At the LDA level, ordered Mg0.5Cd0.5Te in P4/mmm, tetragonal shows a mean density of states in a window of roughly ±0.4 eV centred on EF of 0.347 states/eV per atom. According to r2SCAN, Co3Pt in P4/mmm, tetragonal has a mean density of states in a window of roughly ±0.4 eV centred on EF of 0.845 states/eV per atom, a spin polarisation of the electronic states near the Fermi level of -67.59 % and a max. atomic spin moment ms of 2.101 Bohr magnetons. At the r²SCAN+SOC level, MnSeS in P3m1, trigonal (superlattice period 1 + 1) shows a mean density of states in a window of roughly ±0.4 eV centred on EF of 0.227 states/eV per atom, a max. atomic spin moment ms of 3.307 Bohr magnetons and a largest single-atom μ_orb (magnitude) of 0.012 Bohr magnetons. According to LDA, CoIn2 in P4/mmm, tetragonal has a mean density of states in a window of roughly ±0.4 eV centred on EF of 0.685 states/eV per atom. According to mBEEF, L11 PtCu in R-3m, rhombohedral has a mean density of states in a window of roughly ±0.4 eV centred on EF of 0.513 states/eV per atom. According to PBEsol, Au6CuPdIn2 in P3m1, trigonal (superlattice period 2 + 2) has a mean density of states in a window of roughly ±0.4 eV centred on EF of 0.357 states/eV per atom. At the LDA level, ordered Ag2In0.5Ga0.5 in Amm2, orthorhombic (superlattice period 1 + 1) shows a mean density of states in a window of roughly ±0.4 eV centred on EF of 0.281 states/eV per atom. According to OFR2, MnPtNi6 in P4/mmm, tetragonal (superlattice period 1 + 1) has a mean density of states in a window of roughly ±0.4 eV centred on EF of 1.260 states/eV per atom, a spin polarisation of the electronic states near the Fermi level of -29.86 % and a max. atomic spin moment ms of 3.344 Bohr magnetons. According to WC, Ir2CoNi in I-4m2, tetragonal has a mean density of states in a window of roughly ±0.4 eV centred on EF of 1.334 states/eV per atom. According to vdW-DF-C09, molybdenum diphosphide (MoP2) in Cmc21, orthorhombic has a mean density of states in a window of roughly ±0.4 eV centred on EF of 0.182 states/eV per atom. At the HSE06 level, Sc2AsBi in R-3m, rhombohedral shows a mean density of states in a window of roughly ±0.4 eV centred on EF of 0.160 states/eV per atom. According to HISS, Ni2GaSiGe2 in P1, triclinic has a mean density of states in a window of roughly ±0.4 eV centred on EF of 0.181 states/eV per atom. At the HISS level, TiHfCN in C2/m, monoclinic shows a mean density of states in a window of roughly ±0.4 eV centred on EF of 0.228 states/eV per atom. According to PBEsol, CVMo in P-3m1, trigonal (superlattice period 2 + 2) has a mean density of states in a window of roughly ±0.4 eV centred on EF of 0.517 states/eV per atom. At the PBEsol level, PdPtGe in P63mc, hexagonal shows a mean density of states in a window of roughly ±0.4 eV centred on EF of 0.338 states/eV per atom. According to r2SCAN, Hf3Zr3Ge2N in P31m, trigonal (superlattice period 1 + 1) has a mean density of states in a window of roughly ±0.4 eV centred on EF of 0.707 states/eV per atom. At the r2SCAN level, CrTi2HfC4 in Cm, monoclinic shows a mean density of states in a window of roughly ±0.4 eV centred on EF of 0.287 states/eV per atom, a spin polarisation of the electronic states near the Fermi level of 50.40 % and a max. atomic spin moment ms of 1.949 Bohr magnetons. According to N12-SX, TiNbIr2SiGe in P3m1 (1 + 1 superlattice) (remark: doubtful: the cells may differ in a second way, such as a distortion that only some of them made, so their differences needn't come from the stated change) has a mean density of states in a window of roughly ±0.4 eV centred on EF of 0.295 states/eV per atom. According to v2-sregTM, Sc4Hf2TlIn in P4/mmm (2 + 2 superlattice) has a mean density of states in a window of roughly ±0.4 eV centred on EF of 1.006 states/eV per atom. According to r²SCAN+rVV10, ReWTe4 in P-6m2, hexagonal (superlattice period 1 + 1) has a mean density of states in a window of roughly ±0.4 eV centred on EF of 0.300 states/eV per atom, a spin polarisation of the electronic states near the Fermi level of 53.00 % and a max. atomic spin moment ms of 0.979 Bohr magnetons. At the PBEsol level, Ni2Au in P-3m1, trigonal shows a mean density of states in a window of roughly ±0.4 eV centred on EF of 1.359 states/eV per atom, a spin polarisation of the electronic states near the Fermi level of -62.64 % and a max. atomic spin moment ms of 0.600 Bohr magnetons. At the HSE06 level, Ti2AlO in P63/mmc, hexagonal shows a mean density of states in a window of roughly ±0.4 eV centred on EF of 0.457 states/eV per atom. According to AM05, Ru2BC in P-6m2 (1 + 1 superlattice) has a mean density of states in a window of roughly ±0.4 eV centred on EF of 0.351 states/eV per atom. According to r2SCAN, HfRh2P2 in P-3m1, trigonal has a mean density of states in a window of roughly ±0.4 eV centred on EF of 0.468 states/eV per atom. According to TASK, WVS4 in Cmm2, orthorhombic has a mean density of states in a window of roughly ±0.4 eV centred on EF of 0.392 states/eV per atom. According to optB86b-vdW, Sr6Sn2O in P-3m1, trigonal (remark: doubtful: the average over energy may be far from the value at the Fermi level itself, and can even change the other way) has a mean density of states in a window of roughly ±0.4 eV centred on EF of 0.314 states/eV per atom. At the PBEsol+SOC level, MnCoFe2 in P4/mmm, tetragonal (superlattice period 1 + 1) shows a mean density of states in a window of roughly ±0.4 eV centred on EF of 1.184 states/eV per atom, a max. atomic spin moment ms of 2.283 Bohr magnetons and a largest single-atom μ_orb (magnitude) of 0.069 Bohr magnetons. At the HISS level, AgPtB in P-3m1 (4 + 4 superlattice) shows a mean density of states in a window of roughly ±0.4 eV centred on EF of 0.317 states/eV per atom. According to HSE03, MgNbFeCo in P4/mmm, tetragonal (superlattice period 2 + 2) has a mean density of states in a window of roughly ±0.4 eV centred on EF of 0.193 states/eV per atom. At the vdW-DF3-opt1 level, cubic Laves phase NbCr2 shows a mean density of states in a window of roughly ±0.4 eV centred on EF of 1.139 states/eV per atom. At the MS0 level, Y2GaSn2 in Immm shows a mean density of states in a window of roughly ±0.4 eV centred on EF of 0.492 states/eV per atom. At the SG4 level, Nb6TlIn in P-4m2 (2 + 2 superlattice) shows a mean density of states in a window of roughly ±0.4 eV centred on EF of 1.278 states/eV per atom.